Simulation summary

When Nb2CSe2 (P3m1) is calculated with r²SCAN+rVV10, the calculated density is 6.84 g/cm^3, the decomposition energy (negative if stable) is -58 meV atom⁻¹, the crystal binding energy relative to isolated atoms is 6.26 eV/atom and the DOS at the Fermi level is 0.03 per eV per atom.